Compound & Space group & Theory & Remark & Result \\
\hline
tetragonal ZrNbN & P4/nmm, no. 129 & r2SCAN meta-GGA & metallic, and in good metals electrons carry most of the heat & electronic thermal conductivity from the Wiedemann–Franz law at 300 K 30 W m-1 K-1; B/G 1.98; v$_{l}$ 6.78 km s⁻¹; transverse wave speed c$_{T}$ 3.73 km s⁻¹; mean sound speed 4.15 km s⁻¹; T$_{Debye}$ 508 K; minimum phonon thermal conductivity 1.3 W m-1 K-1 \\
orthorhombic Ba$_{6}$Au$_{5}$Bi & Immm, no. 71 & r2SCAN meta-GGA & - & cell volume per atom 33.3 Å³ per atom \\
rhombohedral La$_{4}$Y$_{3}$ScTe$_{8}$ & R-3m, no. 166 & r²SCAN+rVV10 & - & minimum scandium–tellurium bond distance d$_{min}$ 3.00 Å; minimum yttrium–tellurium bond distance d$_{min}$ 3.06 Å; minimum lanthanum–tellurium bond distance d$_{min}$ 3.21 Å \\
Rh2Pt4Sb & C2/m & r2SCAN meta-GGA & - & rhodium electric field gradient (V$_{zz}$) -2.04 ×10²¹ V/m²; asymmetry parameter of the electric field gradient at Rh 0.72; antimony electric field gradient (V$_{zz}$) 10.2 ×10²¹ V/m²; asymmetry parameter of the electric field gradient at Sb 0.73; magnitude of e²qQ/h at the Sb site 134 MHz; highest nuclear quadrupole resonance frequency of antimony 37.1 MHz \\
orthorhombic SrCa$_{2}$Te$_{3}$ & Immm, no. 71 & HSE06 hybrid DFT & - & calculated energy gap 2.33 eV \\
tetragonal Cr$_{2}$FeB$_{2}$ & P4/mbm, no. 127 & r2SCAN meta-GGA & - & partial DOS of Cr 3d states at E$_{F}$ per eV and Cr atom 0.99; partial DOS of Fe 3d states at E$_{F}$ per eV and Fe atom 0.42; partial DOS of B 2p states at E$_{F}$ per eV and B atom 0.052 \\
SrLa2In9 & P4/mmm & r2SCAN meta-GGA & - & reflectivity at 450 nm 72 %; reflectivity at 550 nm 77 %; reflectivity at 633 nm 77 %; reflectivity at 650 nm 77 % \\
tetragonal Y$_{2}$Ir$_{4}$ZnSn$_{3}$ & P-4m2, no. 115 & r2SCAN meta-GGA & - & real dielectric function ε$_{1}$(633 nm) 0.95; optical dielectric constant (imaginary part, 633 nm) 18 \\